Computed values

Compound, Space group, Method, Remark, Mixing enthalpy with respect to P21/m AgAuO2 and P21/m CuAuO2 [meV/atom]
Cu3AgAu4O8, "Pm, #6", DFT-LDA, doubtful: it includes the strain energy of another functional's geometry, 20.04